Au7AgCuSn3 [No. 44], uniaxial strain ε = +1.2% along [010] / r²SCAN / longest distance from Cu to its first shell of neighbours 2.999 Å / mean transverse strain -0.486 %
Ag4CuNiSn2 [No. 6], uniaxial strain ε = -0.5% along [100] / r²SCAN / longest distance from Cu to its first shell of neighbours 3.221 Å
Ni2AgCu5 [No. 12], uniaxial strain ε = +2% along [001] / r²SCAN / longest distance from Cu to its first shell of neighbours 2.672 Å / mean transverse strain -0.630 %
copper germanium sulfide [No. 44], under biaxial strain of +1% in the (001) plane / r²SCAN / longest distance from Cu to its first shell of neighbours 2.313 Å
Na2CuSbS4 [Amm2], +3% biaxial strain in the (001) plane / r²SCAN / longest distance from Cu to its first shell of neighbours 2.454 Å / strain normal to the (001) plane -4.591 %
Ru2AgCu3 [No. 38], uniaxial strain ε = +1.5% along [001] / r²SCAN / longest distance from Cu to its first shell of neighbours 2.941 Å / mean transverse strain -0.489 %
Lu3CuO6 [No. 2], uniaxial strain ε = -3% along [010] / r²SCAN / longest distance from Cu to its first shell of neighbours 1.852 Å / mean transverse strain 0.920 %
CuPtCo2O4 [No. 13], at a pressure of 6 GPa / r²SCAN / longest distance from Cu to its first shell of neighbours 1.908 Å / change in volume -2.581 %
HfTi2Cu4Si4 [Imm2], -0.5% biaxial strain in the (010) plane / r²SCAN / longest distance from Cu to its first shell of neighbours 2.480 Å / strain normal to the (010) plane 0.454 %
Ba2FeCu3Ga10 [No. 8], at a pressure of 5 GPa / r²SCAN / longest distance from Cu to its first shell of neighbours 2.584 Å / change in volume -6.330 %
epsilon1-copper germanide, under biaxial strain of +2% in the (001) plane / r²SCAN / longest distance from Cu to its first shell of neighbours 2.681 Å / strain normal to the (001) plane -2.179 %
Ag2AuCu5 [Amm2], at 5 GPa / r²SCAN / longest distance from Cu to its first shell of neighbours 2.735 Å / change in volume -3.165 %
BaCu2Bi4 [No. 65], under biaxial strain of -1.6% in the (010) plane / r2SCAN+D3(BJ) / longest distance from Cu to its first shell of neighbours 2.531 Å / strain normal to the (010) plane 1.580 %
NbWPtCu [Pmm2], at 4 GPa / r²SCAN / longest distance from Cu to its first shell of neighbours 2.818 Å / change in volume -1.567 %
Co2Cu5Ni5 [No. 12], under biaxial strain of +1.5% in the (001) plane / r²SCAN / longest distance from Cu to its first shell of neighbours 2.571 Å / strain normal to the (001) plane -1.930 %
Sr2Cu3O5 [Cmmm], +0.8% uniaxial strain along [100] / r²SCAN / longest distance from Cu to its first shell of neighbours 1.975 Å / mean transverse strain -0.240 %
Ni3Cu3Ga2 [No. 47] / r²SCAN / longest distance from Cu to its first shell of neighbours 2.579 Å
Cu4BeZnGe2Se6Te2 [Pm], -0.8% biaxial strain in the (001) plane / r²SCAN / longest distance from Cu to its first shell of neighbours 2.530 Å / strain normal to the (001) plane 0.527 %
AgCu [No. 11], uniaxial strain ε = +1.5% along [001] / r²SCAN / longest distance from Cu to its first shell of neighbours 3.114 Å / mean transverse strain -0.525 %
wurtzite-stannite copper zinc germanium sulfide / r²SCAN / longest distance from Cu to its first shell of neighbours 2.304 Å
Ni2Ag2Cu3Al3 [No. 8], at a pressure of 3 GPa / r²SCAN / longest distance from Cu to its first shell of neighbours 2.923 Å / change in volume -2.197 %
Zr3Fe2Cu [Cmmm], -1% biaxial strain in the (001) plane / r²SCAN / longest distance from Cu to its first shell of neighbours 3.181 Å / strain normal to the (001) plane 0.764 %
CoCu2Al4 [No. 12], under biaxial strain of +1% in the (001) plane / r²SCAN / longest distance from Cu to its first shell of neighbours 2.802 Å / strain normal to the (001) plane -1.188 %
Au2CuAlTe4 [No. 39], at a pressure of 1.5 GPa / r²SCAN / longest distance from Cu to its first shell of neighbours 2.537 Å / change in volume -2.389 %